DFT results

When a surface Ga atom (bonded to 3 N, and to Cl of the adsorbate; 0.2 Å below the adsorbate-free surface's top heavy atom; one of 3 alike) beside reacted Si2Cl6 (split into Cl4Si2 (on Ga and N) and 2 × Cl (on Ga)) on bare GaN(10-10) (coverage 1.01 per nm²) is calculated with r2SCAN+rVV10 (remark: other products may be lower), the Ga-N bond length (min) is 1.82 Å, the longest Ga–N bond is 1.94 Å and the distance from surface Ga to the bonded Cl atom of the adsorbate is 2.46 Å.